* NiAg27In4 (111) surface (space group Pm-3m), slab: large: BEEF-vdW, on RPBE's structures adsorption energy of H by BEEF-vdW -0.06 eV, adsorption energy of Cl by BEEF-vdW -1.17 eV, adsorption energy of H less that of Cl by BEEF-vdW 1.12 eV
* Rh3In5GaTe (space group Fmm2): r2SCAN meta-GGA computed band gap 0.00 eV
* Co21Al2B6 (space group Fm-3m): r2SCAN meta-GGA volume 9.7 Å³/atom
* Ni11Fe2O14 (space group Pmma): HSE06 hybrid DFT (remark: the magnetic order is undecided) magnetic moment 0.00 μB/atom
* Ba2SrLa5Ir2Ga10 (space group R-3m): r2SCAN+rVV10 volume 27.8 Å³/atom
* Sn7Nb4O24 (space group P2/m): r2SCAN meta-GGA density 6.11 g/cm³, energy above competing phases 51 meV/atom, cohesive energy 5.56 eV/atom
* Cs2PdSi5Se4S8 (space group I4/mcm): r2SCAN meta-GGA volume 33.0 Å³/atom
* PdCrO4 (space group Pmn21): r2SCAN meta-GGA volume 9.9 Å³/atom
* BiScO4 (space group P2/c): r2SCAN meta-GGA density 6.97 g/cm³, energy above competing phases 23 meV/atom, cohesive energy 5.08 eV/atom
* chalcopyrite MgSiP2: HSE06 hybrid DFT formation energy -0.50 eV/atom
* NiB36N36 (space group C2/m): r2SCAN+rVV10 magnetic moment 0.00 μB/atom
* La2SmO3I3 (space group Cmme): r2SCAN meta-GGA formation energy -3.04 eV/atom
* Sr3BeO4 (11-20) surface (space group R-3c): r2SCAN meta-GGA surface energy 1.00 J/m2
* MgHfO3 (space group Pnma): r2SCAN meta-GGA volume 11.3 Å³/atom
* BiAs3O6 (space group P-1): r2SCAN meta-GGA volume 16.7 Å³/atom
* ThOs2P2 (space group P4/nmm), (103) surface: r2SCAN meta-GGA work function 3.89 eV